Calculated properties

Task: estimate the PBE result for hexagonal Ag₂In (space group P6₃/mmc, no. 194) (P = 2.5 GPa).
Answer: density of states within about 0.2 eV of the Fermi energy 0.245 states/eV per atom

Q: What does PBEsol give for Mo (space group Im-3m)?
A: The bulk modulus is 284 GPa.
In the lab, Mo (Im-3m) shows a bulk modulus of 263 GPa (bcc, polycrystal).